DFT results

DFT (r2SCAN) gives the neutral Sb vacancy (V_{Sb}) (site 2 of 3) in Ca2Ni3AgSb4 [No. 115] (supercell size: 30 atoms) a density of electronic states g(E) within roughly 0.4 eV on either side of the Fermi level of 0.517 states/eV per atom.

HSEsol gives Pd2Au [I4/mmm] a density of electronic states g(E) within roughly 0.4 eV on either side of the Fermi level of 0.695 states/eV per atom.

DFT-PBEsol gives Ti2V2Si2C [No. 8] a density of electronic states g(E) within roughly 0.4 eV on either side of the Fermi level of 0.668 states/eV per atom.

hybrid DFT (HSE06) predicts that Mn substituting for Co (site 1 of 7) in Ru3Rh4Co7 [P3m1] (14.3% Mn) has a density of electronic states g(E) within roughly 0.4 eV on either side of the Fermi level of 0.531 states/eV per atom, a spin polarization ratio near the Fermi energy of 2.15 %, a net spin magnetic moment per cell of 19.21 μB and a maximum site-projected spin moment of 3.636 μB.

DFT (r2SCAN) predicts that the neutral Zn vacancy (Vac_{Zn}) in VPd2Zn [No. 123] (supercell size: 32 atoms) has a density of electronic states g(E) within roughly 0.4 eV on either side of the Fermi level of 0.679 states/eV per atom.

DFT (r2SCAN) predicts that a Pb dopant on a Zr site (Pb_{Zr}) (next to 6 N) in HfZr3CN3 [No. 99] (1 in every 12 substituted) has a density of electronic states g(E) within roughly 0.4 eV on either side of the Fermi level of 0.266 states/eV per atom.

DFT-PBEsol gives an As dopant on a Sn site (As_{Sn}) in Cu2SnTe3 [No. 8] (1 in every 5 substituted) a density of electronic states g(E) within roughly 0.4 eV on either side of the Fermi level of 0.275 states/eV per atom.

r2SCAN+SOC gives a neutral Ag-on-Ga antisite (Ag_{Ga}) (site 1 of 2) in Ag12Ga3Sn [No. 123] (supercell size: 32 atoms) (remark: doubtful) a density of electronic states g(E) within roughly 0.4 eV on either side of the Fermi level of 0.322 states/eV per atom.

HSE06+D3(BJ) predicts that Se substituting for S (site 7 of 10) in Ta3NbMoS10 [Cm] (1 in 30) (remark: doubtful: the cells may differ in a second way, such as a distortion that only some of them made, so their differences needn't come from the stated change) has a density of electronic states g(E) within roughly 0.4 eV on either side of the Fermi level of 0.406 states/eV per atom.

DFT (r2SCAN) predicts that Zr substituting for Nb in Nb2Ni [I4/mcm] (1 in 16) has a density of electronic states g(E) within roughly 0.4 eV on either side of the Fermi level of 0.999 states/eV per atom.

hybrid DFT (HSE06) predicts that RuSn8 [No. 189] has a density of electronic states g(E) within roughly 0.4 eV on either side of the Fermi level of 0.465 states/eV per atom.

BEEF-vdW gives an As dopant on a W site (As_{W}) in chi-WCo3 (1 in every 6 substituted) a density of electronic states g(E) within roughly 0.4 eV on either side of the Fermi level of 0.909 states/eV per atom, a spin polarization ratio near the Fermi energy of -7.28 %, a net spin magnetic moment per cell of 6.322 μB and a maximum site-projected spin moment of 0.430 μB.

mBEEF gives In2AlN2P [No. 5] a density of electronic states g(E) within roughly 0.4 eV on either side of the Fermi level of 0.074 states/eV per atom.

DFT (LDA) predicts that the neutral Ga vacancy (V_{Ga}) in Y2ScGa2 [No. 127] (supercell size: 30 atoms) has a density of electronic states g(E) within roughly 0.4 eV on either side of the Fermi level of 1.068 states/eV per atom.

HISS gives a neutral Ge-on-Ni antisite (Ge_{Ni}) in Pt2Ni2GeSi [No. 99] (supercell size: 24 atoms) a density of electronic states g(E) within roughly 0.4 eV on either side of the Fermi level of 0.281 states/eV per atom.

r2SCAN+D3(BJ) predicts that Zr2PS2 [No. 166] has a density of electronic states g(E) within roughly 0.4 eV on either side of the Fermi level of 0.334 states/eV per atom.

HSE12s predicts that TaNb2MoW12 [Fmmm] has a density of electronic states g(E) within roughly 0.4 eV on either side of the Fermi level of 0.336 states/eV per atom.

hybrid DFT (HSE06) gives Ta2Nb2W5 [No. 71] a density of electronic states g(E) within roughly 0.4 eV on either side of the Fermi level of 0.567 states/eV per atom and a mixing energy relative to Nb4W5 and Ta4W5 in the I4/mmm structure of -0.311 meV/atom.

DFT-PBEsol predicts that a neutral Cr-on-Ti antisite (Cr_{Ti}) in Ti2Cr2CN3 [No. 166] (supercell size: 32 atoms) has a density of electronic states g(E) within roughly 0.4 eV on either side of the Fermi level of 0.644 states/eV per atom, a spin polarization ratio near the Fermi energy of 31.42 %, a net spin magnetic moment per cell of 10.85 μB and a maximum site-projected spin moment of 1.795 μB.

r2SCAN+SOC gives RuIr3Si2 [No. 26] a density of electronic states g(E) within roughly 0.4 eV on either side of the Fermi level of 0.490 states/eV per atom.

SG4 predicts that a Zn dopant on a Ni site (Zn_{Ni}) (4-fold site) in Sr2PtNi3Ge4 [No. 21] (1 in every 9 substituted) has a density of electronic states g(E) within roughly 0.4 eV on either side of the Fermi level of 0.528 states/eV per atom.

rev-vdW-DF2 predicts that Pt2S2SeTe [Cm] has a density of electronic states g(E) within roughly 0.4 eV on either side of the Fermi level of 0.218 states/eV per atom.

hybrid DFT (HSE06) predicts that the neutral Sn vacancy (V_{Sn}) in WMoSn [No. 139] (supercell size: 30 atoms) has a density of electronic states g(E) within roughly 0.4 eV on either side of the Fermi level of 0.366 states/eV per atom.

r2SCAN+D3(BJ) predicts that the neutral Te vacancy (V_{Te}) (site 3 of 3) in Hf2NbS3Te3 [No. 156] (supercell size: 36 atoms) has a density of electronic states g(E) within roughly 0.4 eV on either side of the Fermi level of 0.470 states/eV per atom.

DFT-PBEsol gives a Hf dopant on a La site (Hf_{La}) in LaPtAs [No. 187] (1 in every 12 substituted) a density of electronic states g(E) within roughly 0.4 eV on either side of the Fermi level of 0.427 states/eV per atom.

r2SCAN-L predicts that the neutral B interstitial (B_{i}) in TiMo2Al2 [No. 127] (supercell size: 30 atoms) has a density of electronic states g(E) within roughly 0.4 eV on either side of the Fermi level of 0.495 states/eV per atom.

GFN1-xTB (tight binding) gives a neutral Mo vacancy (site 3 of 3) in NbMo3S2Se6 [P3m1] (36-atom cell) (remark: doubtful: it relaxed to a cell whose proportions differ from the given one's by over 8%) a density of electronic states g(E) within roughly 0.4 eV on either side of the Fermi level of 0.607 states/eV per atom.

DFT-PBEsol predicts that the neutral Sb vacancy (V_{Sb}) (site 3 of 3) in Sr2CaPd3Sb4 [No. 115] (supercell size: 30 atoms) has a density of electronic states g(E) within roughly 0.4 eV on either side of the Fermi level of 0.441 states/eV per atom.

optB88-vdW gives a Pd dopant on an Ag site (Pd_{Ag}) in AgInGa5 [No. 123] (1 in every 8 substituted) a density of electronic states g(E) within roughly 0.4 eV on either side of the Fermi level of 0.384 states/eV per atom.

DFT (r2SCAN) gives MgV2O4 [No. 141] (remark: not the ground state; doubtful: the cell's symmetry or starting geometry may have kept it from a lower structure) a density of electronic states g(E) within roughly 0.4 eV on either side of the Fermi level of 0.513 states/eV per atom.

DFT-PBEsol gives a neutral N vacancy (site 1 of 3) in HfZr3N2 [Cmmm] (24-atom cell) a density of electronic states g(E) within roughly 0.4 eV on either side of the Fermi level of 0.620 states/eV per atom.

DFT (r2SCAN) gives an Ir dopant on a Pt site (Ir_{Pt}) (next to 12 Pt) in RhPt4 [No. 166] (1 in every 28 substituted) a density of electronic states g(E) within roughly 0.4 eV on either side of the Fermi level of 1.485 states/eV per atom.